DFT results

Formula, Symmetry, Theory, Remark, Heat of formation [eV/atom]
Al6B2N2AsP5, P1, HSE, doubtful: it includes the strain energy of another functional's geometry, -0.48